Computed values

1. tetragonal KAuTe2 (space group P4/mbm): PBEsol (remark: doubtful) hole mass (harmonic mean over directions) 1.091 m_e
2. tetragonal ScAlV2O8 (space group I-4m2): r²SCAN hole mass (harmonic mean over directions) 2.377 m_e
3. rhombohedral NaAlSn2O6 (space group R3): TASK hole mass (harmonic mean over directions) 3.543 m_e
4. orthorhombic CsKAgSb (space group Ama2): r²SCAN (remark: doubtful) hole mass (harmonic mean over directions) 1.885 m_e
5. α-Bi2Te3, two-dimensional crystal, 3L: LDA hole mass (harmonic mean over directions) 1.041 m_e
6. GaAl3P2Sb2 (space group Cm): TM hole mass (harmonic mean over directions) 0.211 m_e
7. LaCrCl6 (space group Fm-3m): r²SCAN hole mass (harmonic mean over directions) 3.350 m_e, largest spin moment on one atom 2.781 μB
8. Li2TlAsI6 (space group R-3): PBEsol hole mass (harmonic mean over directions) 0.400 m_e, shear modulus (Hill average) 7.99 GPa, Young's modulus (Hill average) 19.90 GPa, elastic constant C11 30.57 GPa, elastic constant C12 9.40 GPa